Sr2GeSe4(010)/tantalum(V) nitride (001) heterostructure by r2SCAN+rVV10 with HSE06 band edges -> valence offset (film less substrate) -0.297 eV, conduction offset (film less substrate) 0.100 eV
platinum(111)/thorium mononitride (111) stack by r2SCAN+rVV10 -> work of separation 5.58 J/m², shortest distance across 2.75 Å, contact potential 2.17 eV
Fm-3m RbCl(110) on P-3m1 CaZn2P2(10-11) by r2SCAN+rVV10 -> work of separation 0.412 J/m², shortest distance across 2.52 Å, interface dipole -1.32 eV
interface of Ga0.6875In0.3125As with Al0.8125Ga0.1875As0.8125P0.1875, coherently strained to (001)-oriented GaAs by HSE06 + spin-orbit coupling -> electron barrier from the first layer into the second 0.421 eV, hole barrier from the first layer into the second 0.647 eV, calculated first layer's gap 0.878 eV, calculated second layer's gap 1.95 eV
Cmcm CaTi2O4(001) on Pm-3m SmRh(110) by r2SCAN+rVV10 -> work of separation 1.90 J/m², shortest distance across 2.11 Å, contact potential -0.595 eV
gold(111) contact to tantalum(V) nitride (001) by r2SCAN+rVV10 with HSE06 band edges (remark: this method failed a lab check: a barrier's change between two metals on one substrate) -> electron barrier 1.06 eV, hole barrier 1.17 eV
I41/amd Sn(110) on P63/mcm Hf5Ge3(10-10) by r2SCAN+rVV10 -> work of separation 2.72 J/m², shortest distance across 2.71 Å, contact potential 0.791 eV
InAs/In0.6875Ga0.3125As0.3125P0.6875 on InP0.9375Sb0.0625(001) by HSE06 + spin-orbit coupling -> electron barrier from the first layer into the second 0.383 eV, hole barrier from the first layer into the second 0.295 eV, calculated first layer's gap 0.325 eV, calculated second layer's gap 1.00 eV
tetragonal Hf5BN4 [I4/m] by r2SCAN -> density 13.23 g/cm³, energy above competing phases -1 meV/atom, cohesive energy 7.43 eV/atom, states at Fermi level 0.23 per eV per atom
vertical magnesium iodide/W0.5Mo0.5S2 heterostructure of monolayers by r2SCAN+rVV10 -> binding energy 12.4 meV/Å², spacing 3.70 Å, interface dipole -0.0895 eV
lanthanum monosulfide (100) contact to copper tungsten sulfide (001) by r2SCAN+rVV10 with HSE06 band edges (remark: this method failed a lab check: a barrier's change between two metals on one substrate) -> electron barrier 0.374 eV, hole barrier 1.93 eV
MoSi2 on AlGaSb2(001) by r2SCAN -> interface energy 1.92 J/m²
aluminum antimonide (110)/CaCd2Sb2(10-11) stack by r2SCAN+rVV10 -> work of separation 0.423 J/m², shortest distance across 2.58 Å, interface dipole 0.821 eV
gallium contact on zinc telluride (110) by r2SCAN with HSE06 band edges (remark: this method failed a lab check: a barrier's change between two contacts on one III–V crystal; this method failed a lab check: a barrier's change between two nitrides or other such compounds on Si or Ge) -> electron barrier 1.04 eV, hole barrier 0.919 eV
tantalum diboride (10-11) contact to zinc telluride (110) by r2SCAN+rVV10 with HSE06 band edges (remark: this method failed a lab check: a barrier's change between two metals on one substrate) -> electron barrier 1.17 eV, hole barrier 0.862 eV
calcium metaantimonate (10-11)/titanium dioxide (101) [P42/mnm] heterostructure by r2SCAN+rVV10 with HSE06 band edges -> valence offset (film less substrate) -1.27 eV, conduction offset (film less substrate) 0.155 eV